First-principles data

compound & system & theory & remark & d_min(Ni–Si) [angstrom] & largest bonded Ni–Si distance [angstrom] & substrate–adsorbate bond distance d(Ni–Sn) [angstrom] \\
\hline
clean NiSi(010) surface (indexed in Pnma with b as the shortest axis) & surface Ni atom (bonded to 4 Si, and to Sn of the adsorbate; 0.1 Å above the adsorbate-free surface's top heavy atom) beside reacted Sn(NMe2)4 (split into C6H18N3Sn (on Ni and Si) and C2H6N (on Si)), coverage 0.44 × 10¹⁴ cm⁻² & r2SCAN+rVV10 & the thin slab distorts; the surface is metastable, as it has a lower form; other products may be lower & 2.27 & 2.38 & 2.53 \\